Calculated properties

formula  space group  functional  theoretical direct gap Eg^dir [eV]
thortveitite-type scandium pyrosilicate  -  HSE06  6.58
Sr₂Al₂TiGeO₆(BO₃)₂  #147  HSE06  4.42